DFT results

* interstitial C at the asymmetric 35.4° grain boundary (1 -4 1)/(-11 -4 5) (Σ27) in fcc Ir, site ranked 1 of 148 from the most stable by a learned potential, 1.06 solute atoms per nm²: r2SCAN + Landauer transport (remark: this method missed its lab check on pure metals' clean boundaries) solute contribution to the specific grain boundary resistance 0.028 fΩ m², Sharvin-corrected specific resistance 0.650 fΩ m², electron reflection coefficient R (mean), (1 -4 1) side incidence 57.4 %, electron reflection coefficient R (mean), (-11 -4 5) side incidence 56.5 %, Landauer conductance per unit cross-sectional area 0.8759 ×10¹⁵ S/m²